formula, space group, measured, method, theoretical bandgap energy [eV]
Li4RhH4, I4/m, -, DFT (r2SCAN), 0.0
orthorhombic Cs2PdBi2, "Cmcm, #63", -, hybrid DFT (HSE06), 1.0
hexagonal ordered Sr0.5Ca0.5P, "P-62m, #189", -, hybrid DFT (HSE06), 1.1
Ba2SrSeO6, Fm-3m, -, hybrid DFT (HSE06), 4.6
monoclinic SrBiSe2F, "P21/m, #11", -, hybrid DFT (HSE06), 1.0
rhombohedral Zr5C3N2, "R-3m, #166", -, DFT (r2SCAN), 0.0
rhombohedral BaCd(CO3)2, "R-3, #148", -, r2SCANh, 5.2
orthorhombic GaSeCl, "Pnnm, #58", -, HSE06+D3, 3.8
LaAgOSe, P4/nmm, -, DFT (r2SCAN), 1.7
monoclinic Y5Pt2O12, "C2/m, #12", -, hybrid DFT (HSE06), 0.0
orthorhombic cobalt sesquioxide, "Pbcn, #60", Co2O3 (phase not stated): band gap = 1.8 eV (approximate value), DD-r2SCANH, 2.4
Y2ScN3, Immm, -, hybrid DFT (HSE06), 1.0
monoclinic Sr2VCl6, "P21/c, #14", -, hybrid DFT (HSE06), 4.4
monoclinic Mo5Cr11, "Pm, #6", -, r2SCAN+rVV10, 0.0
La2NiP, Cmcm, -, DFT (r2SCAN), 0.0
barium tetragermanate-type BaSi4O9, "P321, #150", -, DD-r2SCANH with spin-orbit coupling, 8.4